Calculated properties

With derived from HSE06, and from the study of self-trapping (r²SCAN+rVV10, with the carrier's self-interaction removed), with any spin-orbit correction, we obtain for BaTeF6 [Fdd2] a theoretical separation of the self-trapped hole level from the CBM (any SOC correction included in the gap) of 2.55 eV. Calculations on YScO3 [Pnma, #62] with derived from HSE06, and from the study of self-trapping (r²SCAN, with the carrier's self-interaction removed), with any spin-orbit correction yield a theoretical separation of the self-trapped hole level from the CBM (any SOC correction included in the gap) of 4.49 eV. Calculations on double perovskite Ba2InTaO6 with derived from HSE06, and from the study of self-trapping (r²SCAN, with the carrier's self-interaction removed), with any spin-orbit correction yield a theoretical separation of the self-trapped hole level from the CBM (any SOC correction included in the gap) of 4.44 eV. With derived from HSE06, and from the study of self-trapping (r²SCAN, with the carrier's self-interaction removed), with any spin-orbit correction, we obtain for orthorhombic BaCl2 [Pnma] a theoretical separation of the self-trapped hole level from the CBM (any SOC correction included in the gap) of 3.34 eV.